First-principles data

Compound	Space group	Case	Method	Remark	Defect formation energy [eV]
NbCo5	F-43m	neutral Co vacancy (6-fold site), 24-atom cell, Nb-rich	PET-OMat-S (machine-learned potential)	-	1.1
rhombohedral Li2PdTeO6	R3	neutral O-site vacancy (site 1 of 2), 40-atom host supercell, chemical potentials taken from the elemental phases	HSE06	doubtful: it includes the strain energy of another functional's geometry	2.3
triclinic In3Al3P2Sb4	P1	neutral P-on-Al antisite (site 1 of 3), 24-atom host supercell, chemical potentials taken from the elemental phases	r2SCAN	-	2.2
CaSc2Zr3N6	P-1	neutral H interstitial, 36-atom cell, from the pure elements	PBEsol	doubtful: it relaxed to a cell whose proportions differ from the given one's by over 8%	1.1
tetragonal TaRu2Rh	P4/mmm	neutral Rh-on-Ru antisite, 32-atom host supercell, chemical potentials taken from the elemental phases	MACE-MPA-0 (machine-learned potential)	-	-0.6
Nb4SnC2S	P-6m2	neutral Sn vacancy, 32-atom cell, from the pure elements	PBEsol	doubtful	1.9
monoclinic Ti2NbRu6Al3	C2/m	neutral Al-on-Ti antisite, 24-atom host supercell, chemical potentials taken from the elemental phases	PET-MAD-S 1.6 (machine-learned potential)	-	0.9
ScNi4Cu	F-43m	neutral Cu vacancy, 24-atom cell, from the pure elements	PET-OMAD-S (machine-learned potential)	-	1.6
monoclinic Mg2Zn3S4Te	Cm	neutral Mg-site vacancy (3-fold site), 30-atom host supercell, chemical potentials taken from the elemental phases	r2SCAN	-	4.7
hexagonal Pt3Ag	P-6m2	neutral N interstitial, 36-atom supercell, Pt-rich conditions	N12	doubtful: it includes the strain energy of another functional's geometry	2.8
Sr2Cu3Se2O2	I4/mmm	neutral Se vacancy, 36-atom cell, from the pure elements	HSE06	doubtful: it includes the strain energy of another functional's geometry	2.9
hexagonal YRh2Zn3	P6/mmm	neutral Zn-site vacancy, 36-atom host supercell, chemical potentials taken from the elemental phases	HSE06	doubtful: it includes the strain energy of another functional's geometry	1.9